Ni1 Ta1 (space group P4/nmm) | DFT-PBEsol | Debye temperature from elastic constants: 343.0 K
Hf2 Pt1 S8 Zr1 (space group C2/m) | DFT-PBEsol | Debye temperature from elastic constants: 250.7 K
Cr5 Mo1 (space group C2/m) | DFT-PBEsol | Debye temperature from elastic constants: 563.9 K
Au1 Cl1 Cs4 I2 (space group P2/m) | SevenNet-l3i5+D3(BJ) (machine-learned potential) | Debye temperature from elastic constants: 85.83 K